Calculated properties

RbLiSnTe2 (#12)
functional: r2SCAN+rVV10
formation energy: -0.85 eV/atom

Ti6Zn2CN (#225)
functional: r2SCAN
formation energy: -0.78 eV/atom

Cs2OsO5 (#42)
functional: r2SCAN+rVV10
formation energy: -1.51 eV/atom

BaRh(SO4)2 (#2)
functional: r2SCAN
formation energy: -1.72 eV/atom

Au4Zn3In (Pmma)
functional: r2SCAN
formation energy: -0.18 eV/atom

La3Au3Ga (#12)
functional: r2SCAN
formation energy: -0.84 eV/atom

NaCu3MnSe4 (#215)
functional: r2SCAN
formation energy: -0.50 eV/atom

Rb2TlSb2 (#12)
functional: r2SCAN+rVV10
formation energy: -0.42 eV/atom

ZrIr3B4 (#176)
functional: r2SCAN
formation energy: -0.57 eV/atom

Pd9ZnAl2 (#123)
functional: r2SCAN
formation energy: -0.51 eV/atom

Fe2RhO (#156)
functional: r2SCAN
formation energy: -0.61 eV/atom

Zr2PdAl6 (#164)
functional: r2SCAN
formation energy: -0.56 eV/atom